LaSc2Ni (space group P4/mmm), (110) slab, 4.6 Å film | GGA-PBEsol | density of states N(E) averaged over approximately E_F ± 0.2 eV 1.164 states/eV per atom
AuAg5Zn6 (space group Cmmm), (010) slab, 19.7 Å film | vdW-DF2 | density of states N(E) averaged over approximately E_F ± 0.2 eV 0.274 states/eV per atom
LaIrAl (space group P-62m), (10-10) slab, 6.1 Å film | GGA-PBEsol | density of states N(E) averaged over approximately E_F ± 0.2 eV 0.592 states/eV per atom
Hf4NiAl (space group P4/mcc), (101) surface, 6.1 Å film | r2SCAN+rVV10 | density of states N(E) averaged over approximately E_F ± 0.2 eV 1.068 states/eV per atom
Mg2NbPd3 (space group P4/mmm), (101) surface, 5.6 Å film | r²SCAN | density of states N(E) averaged over approximately E_F ± 0.2 eV 0.511 states/eV per atom
Ti2Fe (space group I4/mmm), (001) slab, 9.4 Å film | r²SCAN (remark: doubtful) | density of states N(E) averaged over approximately E_F ± 0.2 eV 0.807 states/eV per atom | largest on-site spin moment 1.503 Bohr magnetons
Sr2Pd2Zn3 (space group C2/m), (110) slab, 11.4 Å film | GGA-PBEsol | density of states N(E) averaged over approximately E_F ± 0.2 eV 0.480 states/eV per atom
Nb2V2C3 (space group C2/m), (110) slab, 8.7 Å film | vdW-DF2 | density of states N(E) averaged over approximately E_F ± 0.2 eV 0.642 states/eV per atom
Fe2NiB (space group Pnma), (010) slab, 9.8 Å film | GGA-PBEsol | density of states N(E) averaged over approximately E_F ± 0.2 eV 0.787 states/eV per atom | spin polarization near the Fermi level -32.40 % | largest on-site spin moment 2.422 Bohr magnetons
Mn2FeSn (space group F-43m) | r²SCAN | density of states N(E) averaged over approximately E_F ± 0.2 eV 1.096 states/eV per atom | mean Fermi speed 2.579 10⁵ m/s | spin polarization near the Fermi level -63.09 % | largest on-site spin moment 3.655 Bohr magnetons
MnCoS2 (space group P-4m2), 2D sheet, 2 layers | TM | density of states N(E) averaged over approximately E_F ± 0.2 eV 0.654 states/eV per atom
Au2Ag3Zn6, slab cut parallel to the (001) plane, about 10 Å thick (on the ordered crystal's own axes), with Hg for the outermost Au | r2SCAN-L (remark: doubtful) | density of states N(E) averaged over approximately E_F ± 0.2 eV 0.349 states/eV per atom